Calculated properties

| Formula | Symmetry | System | Theory | Remark | Result |
|---|---|---|---|---|---|
| Sb$_6$Se$_4$Te$_5$ | C2/m | two-dimensional (2D) nanosheet, thickness of 2 layers | r2SCAN+D3(BJ) | - | energy of cleavage 0.30 J/m^2 |
| Co$_{12}$Ta$_6$AsP$_{11}$ | P31m | - | HSE | - | density of states within about 0.4 eV of the Fermi energy 0.363 states/eV per atom |
| intermetallic MnPt$_8$ | I4/mmm | neutral platinum vacancy (V$_\text{Pt}$) (next to 1 Mn and 11 Pt), calculated in a cell of 27 atoms | r²SCAN | - | avg. 1NN radial relaxation around the defect (+ outward, − inward) -0.054 Å; largest host-atom relaxation distance 0.069 Å |
| intermetallic Nb$_2$Au | P4/nmm | (100) face, slab thickness = 10.1 Å | r2SCAN+rVV10 | - | work function 3.85 eV |
| CrNi9Cu2 | P4/mmm | neutral Ni-on-Cr antisite, 48-atom cell, from the pure elements | GGA-PBEsol | doubtful | formation energy 0.14 eV |
| intermetallic CrIr$_3$ | P6$_3$/mmc | (0001) face, slab thickness = 8.5 Å | r²SCAN | - | spin polarization ratio near the Fermi energy 24.54 %; largest atomic spin magnetic moment 3.005 μ_B |
| Hf$_4$TiVN$_4$ (hafnium titanium vanadium nitride) | Cm | - | r²SCAN | - | polycrystalline transverse sound velocity 3.490 km s⁻¹; elastic Debye temperature θ$_D$ 493.5 K |
| TiPo | P63/mmc | - | LDA | - | density of states within about 0.2 eV of the Fermi energy 0.920 states/eV per atom; mean Fermi velocity ⟨v$_F$⟩ 1.899 10⁵ m/s |